Simulation summary

At the HSE06 level, La2Ba2O5 (space group P2_1/c, #14) shows a computed min. direct gap of 5.33 eV, a mass density of 6.44 g/cc and an energy above the convex hull of competing phases of 14 meV per atom. At the Meep, on r2SCAN+rVV10 level, LiSb2Te4 (space group R-3m, #166) shows a polarization extinction ratio (PER) of the wire grid at 193 nm of 5.1 dB and a wire-grid transmittance T at λ = 193 nm of 18 %. According to r²SCAN, CaB2C2 (space group I4/mcm, #140) has a κL along a at room temperature (BTE, r2SCAN) of 44.92 W m⁻¹ K⁻¹, a κL along b at room temperature (r2SCAN, phonon BTE) of 44.92 W m⁻¹ K⁻¹, a κL,c(300 K) from DFT (r2SCAN) + phonon BTE of 14.39 W m⁻¹ K⁻¹, a phonon mean free path at which the normalized cumulative κL reaches 0.5 (BTE with r2SCAN, T = 300 K) of 26.5 nm, an isotopically pure average lattice thermal conductivity at room temperature (r2SCAN, BTE) of 38.82 W m⁻¹ K⁻¹ and a relative weight of four-phonon processes in the scattering of heat-conducting phonons at room temperature (r2SCAN Boltzmann transport) of 7.7 %. According to r²SCAN, Ba4SbCl5(015) (space group Immm, #71) has a γ_surf of 0.27 J/m^2. According to r²SCAN, the (101) surface of CePtSi2 (space group Cmcm) has a work function Φ of 4.05 eV. At the HSE06 level, Zn2SiTe4 (space group I-4, #82) shows a computed min. direct gap of 1.82 eV, a computed fundamental gap including spin–orbit effects of 1.46 eV, a mass density of 5.32 g/cc and an energy above the convex hull of competing phases of 28 meV per atom. According to r²SCAN, BaSr2Au2 (space group P21/m) has a magnetic moment per atom of 0.00 μB per atom. According to r²SCAN, Zr2Sc2O7 (space group Fd-3m, #227) has a mass density of 4.81 g/cc, an energy above the convex hull of competing phases of 259 meV per atom and an E_coh of 7.11 eV per atom. According to r2SCAN+rVV10, TiCu2Te3 (space group C2/m, #12) has a width of the hyperbolic energy window of 0.00 eV, a metric chroma (C*) of 0.0, a lightness index L* of 71, a colour coordinate a* of 0.00, a b* color value (+ yellow, − blue) of 0.0 and a solar absorption efficiency of a flat surface of 58 %. At the r2SCAN, for the best-conducting or the mean polarisation level, Ta5Se2 (space group I4/mmm, #139) (remark: above a zero of ε1 at 1.11 eV that is too damped to count) shows a lowest plasmon energy for the most conductive or the average polarisation of 22.19 eV. At the r²SCAN level, Pt4Ni5(110) (space group I4/mmm, #139) shows a work function Φ of 5.32 eV. According to strained cells' levels (r2SCAN, without spin-orbit coupling), Ga2Te2S (space group Cc, #9) has a hole deformation potential of 1.8 eV.